Calculated properties

formula  space group  system  measured  theory  result
CaCuPt₂O₆  C2/m  -  -  r2SCAN+U  volume 11.1 Å^3/atom
Ag₃Mg₂In₃S₈  R3̄m  -  -  r2SCAN  volume 19.4 Å^3/atom
MgAu2O4  I41/a  -  -  r2SCANh  clamped-ion dielectric permittivity ε(∞) 6.25; lowest zone-centre optical mode frequency -77 1/cm; maximum zone-center phonon frequency with LO-TO splitting 703 1/cm
zinc-blende CdS  F-43m  -  band gap = 2.42 eV (sphalerite, 298 K), band gap = 2.5 eV (β, zincblende), density = 4.82 g/cm³ (cubic)  HSE06  theoretical direct band gap 2.10 eV; theoretical E_g (with SOC) 2.07 eV; mass density 4.70 g/cm^3; energy above the convex hull of competing phases -429 meV/atom
MgRuSn₄  I4/mcm  -  -  r2SCAN  formation energy -0.17 eV per atom
Gd₂MnIrB₄  P2₁/m  (101) facet  -  r2SCAN+rVV10  electron work function 2.84 eV
Al2O2Se  Cmc21  -  -  r2SCAN+rVV10  formation energy -2.48 eV per atom
ScZrTa₂N₄  P3̄m1  (101̄2) facet  -  r2SCAN  electron work function 3.68 eV
CsNaSnF6  Pbcn  -  -  r2SCAN  rigidity modulus 14 GPa; tensile modulus 35 GPa
MgHf₂ZrN₄  P4/mmm  -  -  r2SCAN  width of the transparency window above the lowest plasmon 0.91 eV; spectral width of the hyperbolic region 0.00 eV; CIELAB chroma 53; L* 74; CIELAB a* -13; b* value 51
monoclinic dirubidium molybdate  -  (100) facet  -  r2SCAN  surface energy per unit area 0.22 J/m^2
MgNiO2  R-3m  temperature: 300  -  Boltzmann equation in r2SCAN+U  mean fractional linewidth ⟨Γ/ω⟩ at T = 300 K from the r2SCAN+U phonon Boltzmann equation 1.08 %; relative contribution of phonon coherences to the lattice thermal conductivity at 300 K (BTE, r2SCAN+U) 1.04 %
Hf₃ZrO  P3m1  -  -  PBEsol  bulk modulus 132 GPa
CuNi₄O₅  C2/m  -  -  r2SCAN+U  bulk modulus 206 GPa
TlIn₂I₃  P3̄m1  -  -  r2SCAN+rVV10  mass density 6.18 g/cm^3; energy above the convex hull of competing phases 42 meV/atom; cohesive energy (E_coh) 2.53 eV per atom
NbMo  Pm3̄m  -  -  r2SCAN  rigidity modulus 77 GPa; tensile modulus 207 GPa
LiIn₅S₈  F4̄3m  -  -  HSE06  volume 22.5 Å^3/atom
InAs  Pbam  temperature: 300, grain: 50  InAs (zincblende, F-43m): thermal conductivity = 0.27 W/(cm K)  r2SCAN+rVV10  lattice contribution to the thermal conductivity at 300 K, maximized over direction (Boltzmann equation, r2SCAN functional) 12.33 W/(m K); mean κ_lat at 300 K with no phonon–isotope scattering (r2SCAN phonon BTE) 9.62 W/(m K); 4-phonon to total scattering rate ratio for heat-carrying modes (phonon BTE, r2SCAN, 300 K) 18.7 %; Λ_50 at 300 K (phonon BTE, r2SCAN) 148.1 nm; lattice thermal conductivity along the a axis at 300 K from the Boltzmann transport equation with r2SCAN 7.26 W/(m K); component of the lattice thermal conductivity tensor along b at 300 K (DFT-r2SCAN, BTE) 9.25 W/(m K)
Zn₂MnO₃  Cmc2₁  temperature: 300  -  Boltzmann equation in r2SCAN  r2SCAN BTE mode-averaged phonon linewidth normalized by frequency at 300 K 1.03 %; r2SCAN BTE coherent share of κ_lat at 300 K 2.02 %
Nb₆SiSb  F4₁32  -  -  r2SCAN  volume 17.5 Å^3/atom
lutetium hydride oxide  Pnma  -  -  r2SCAN  formation energy -2.46 eV per atom
chalcopyrite BeGeAs₂  -  -  -  HSE06  theoretical direct band gap 1.71 eV
CoZn₃  I4/mmm  -  -  r2SCAN  formation energy -0.03 eV per atom
SnGeTe₂  R3m  temperature: 600, bands: hse06, carriers: holes, doping: 19  -  perturbation theory (r2SCAN)  electronic contribution to the dielectric constant as entered in AMSET 32.2